DFT results

compound	space group	functional	remark	formation energy per atom [eV atom⁻¹]
Pr2RuFeSi2	P-4m2	GGA-PBEsol	doubtful	-0.69